Computed values

| Formula | Symmetry | System | Method | Remark | Mean number of phonons emitted (Huang–Rhys factor) on relaxing in charge state +1 from the charge 0 geometry | Effective phonon energy at charge +1, +1/0 configuration coordinate [meV] | Effective phonon energy at charge 0, +1/0 configuration coordinate [meV] | Emission FWHM at 0 K for hole capture in charge state 0 [eV] |
|---|---|---|---|---|---|---|---|---|
| alpha-quartz SiO2 | P3221 | K_i, spin-polarized, total moment 0 μB at charge state +1 and 1 μB at charge state 0 | HISS | one charge is never the lowest (negative U); one vibration describes it poorly; such values missed their lab check | 150 | 22 | 25 | 0.69 |